Calculated properties

With HSE, we obtain for InGa₄AsN₃Sb (Cm) (remark: doubtful: it includes the strain energy of another functional's geometry) an energy of mixing from InGa4As4Sb and InGa4N4Sb in the Cm structure of 109.2 meV/atom.